Compound, Space group, Functional, Remark, Highest zone-center phonon frequency [cm⁻¹]
PdPtH6, R-3, DFT (PBEsol), without LO-TO splitting, 1988